Computed values

Compound  Case  Theory  Remark  Indium-115 quadrupolar coupling C_Q [MHz]
amorphous oxide with a metal composition of In:Ga:Zn = 4:1:1  In atom (bonded to 5 O; 3.96 Å from the defect) at interstitial H (charge -1; as H on metal; nearest metals In at 1.7 Å, In at 2.1 Å, In at 3.1 Å, Ga at 3.2 Å and Ga at 3.4 Å)  HSE06 on r2SCAN geometries  such values missed their lab check, which had only other elements; a learned potential made the glass; usually not the lowest form at this charge  -237
amorphous In-Ga-Zn oxide (In:Ga:Zn = 5:1:3)  In atom (bonded to 5 O; to 6 O without the defect; 2.61 Å from the defect) at an O vacancy holding two H (charge 0; as two H on metals; the missing O was bonded to 3 In and 1 Zn; nearest metals In at 1.9 Å, In at 2.5 Å, In at 2.5 Å, Zn at 2.6 Å and In at 3.6 Å)  HSE06 on r2SCAN geometries  such values missed their lab check, which had only other elements; a learned potential made the glass  -289